Calculated properties

Compound, Space group, Case, Theory, Remark, Result
beta-Si3N4, -, "interstitial Pt atom (Pt(i)), net spin 0 μB at charge 0 and 1 μB at charge -1", DD-r2SCAN, "one charge is never the lowest (negative U); from an extrapolated curve; such barriers missed their lab check, and real ones can be far lower", classical capture barrier from the configuration-coordinate curves (electron capture at charge 0) 0.26 eV
monoclinic hafnium dioxide, P2₁/c, "substitutional technetium on the hafnium site, net spin 0 μB at charge -3 and 1 μB at charge -4, in a metastable form at charge -3", HSE, "one charge is never the lowest (negative U); a lower electronic state was found; such barriers missed their lab check, and real ones can be far lower", classical capture barrier from the configuration-coordinate curves (electron capture at charge -3) 0.12 eV; Marcus capture barrier (electron capture at charge -3) 0.13 eV
diamond cubic Si, "Fd-3m, cubic", "substitutional S impurity (S(Si)), net spin 1 μB at charge +1 and 0 μB at charge 0", HISS, "from an extrapolated curve; such barriers missed their lab check, and real ones can be far lower", classical capture barrier from the configuration-coordinate curves (electron capture at charge +1) 0.79 eV
4H-SiC, -, "interstitial Au atom (Au(i)), net spin 1 μB at charge 0 and 0 μB at charge -1, in a metastable form at charge 0", r²SCAN, "one charge is never the lowest (negative U); such barriers missed their lab check, and real ones can be far lower", classical capture barrier from the configuration-coordinate curves (electron capture at charge 0) 0.10 eV; Marcus capture barrier (electron capture at charge 0) 0.07 eV; Marcus capture barrier (hole capture at charge -1) 1.09 eV